Computed values

When H_{i}-C_{O} in o-HfO2 (Pca2_1) (charge state +3, 3-fold coordinated O site, C1 symmetry) is calculated with RPBE at r²SCAN's lattice, the H-C bond distance at the defect site is 1.101 Å.